* tetragonal Ag3Pt4Zn (I4/mmm, no. 139): PBEsol ΔE_f -0.09 eV atom⁻¹
* rhombohedral BeCd4Se5 (R3m, no. 160): r²SCAN mass per unit volume 5.350 g/cc, mean nearest-neighbour (NN) spacing 2.526 Å, unit-cell edge length a 4.193 Å, length of lattice vector c 52.20 Å, ⟨d_NN⟩ (Be site, 4-fold coordination) 2.420 Å
* Hf3V2CN4 (P3m1): PBEsol volume 10.6 A^3/atom
* orthorhombic GaIr2YZr (F222, no. 22): HISS calculated band gap 0.00 eV
* triclinic BaNbO7SrTa (P1, no. 1): r²SCAN (remark: doubtful) conduction-band effective mass 2.05 m_e
* rhombohedral LiNOSn (R3m, no. 160): r²SCAN conduction-band effective mass 0.20 m_e
* tetragonal Br6InSeTl (I-4, no. 82): r²SCAN frequency of the lowest Γ-point optical mode (negative values denote imaginary frequencies) 11.57 cm⁻¹, average ε_∞ 5.586, static refractive index n(0) averaged over directions 2.364
* rhombohedral Ag3KNa2PSb (R3m, no. 160): r²SCAN ΔE_f -0.37 eV atom⁻¹
* Y6In2GaP3 (C2/m), +0.5% biaxial strain in the (010) plane: r²SCAN frequency of the lowest Γ-point optical mode (negative values denote imaginary frequencies) 49.45 cm⁻¹
* tetragonal GaPt2SbZr2 (I-42d, no. 122): PBEsol (remark: doubtful) conduction-band effective mass 0.95 m_e
* orthorhombic Al4Ga3InLa2 (Amm2, no. 38), -0.8% uniaxial strain along [001]: vdW-DF3-opt2 density of states within about 0.2 eV of the Fermi energy 0.516 states/eV per atom
* monoclinic N4TiZn2Zr (P2/m, no. 10): PET-MAD-S 1.6 (machine-learned potential) incompressibility 202 GPa
* rhombohedral CdK4P2 (R-3m, no. 166): M06-2X calculated minimum direct band gap 2.966 eV
* rock-salt AsIn, -4.5% uniaxial strain along [110]: HSE06 (remark: doubtful) total energy per atom referenced to zero strain 11.25 meV/atom
* monoclinic O3Se (P2_1/c, no. 14): DD-PBE0+SOC calculated minimum direct band gap 6.417 eV
* hexagonal CRuTa (P-62m, no. 189): PET-OMAD-S (machine-learned potential) ΔE_f -0.02 eV atom⁻¹